Simulation summary

Compound  System  Functional  Remark  Result
monoclinic HfO2(-111) hydroxylated to 2.3 OH/nm² at terminal sites and 2.3 OH/nm² at bridging sites  MoO2Cl2 adsorbed on a full inhibitor layer of butanethiol (bound by BuSH + OH* → C4H9S* + H2O; 3.8 per nm²), slab cell with a surface area of 1.31 nm²  transition-state theory on HSE06-D3(BJ)//r2SCAN+rVV10  not checked against measurements; with estimated vibrations  Arrhenius activation energy of molecular desorption at 400 °C 1.28 eV; log10 k_des (k_des in s⁻¹) for desorption of the intact molecule at 250 °C 4.7; log10 k_des (k_des in s⁻¹) for desorption of the intact molecule at 400 °C 7.5; log10 k_des (k_des in s⁻¹) for desorption of the intact molecule at 550 °C 9.2
methylated a-SiO2 representing SiOCH, with surface densities of 2.8 nm⁻² for Si-CH3 and 1.4 nm⁻² for OH  bis(1-dimethylamino-2-propoxo)nickel adsorbed, slab cell with a surface area of 1.45 nm²  transition-state theory on r2SCAN+rVV10  not checked against measurements; one patch of a glass that a learned potential made; the slab may have a lower form  Arrhenius activation energy of molecular desorption at 250 °C 1.22 eV; log10 of the prefactor of molecular desorption in s⁻¹ at 250 °C 18.8; log10 k_des (k_des in s⁻¹) for desorption of the intact molecule at 150 °C 4.2; log10 k_des (k_des in s⁻¹) for desorption of the intact molecule at 250 °C 7.0; log10 k_des (k_des in s⁻¹) for desorption of the intact molecule at 350 °C 8.9; log10 k_des (k_des in s⁻¹) for desorption of the intact molecule at 450 °C 10.3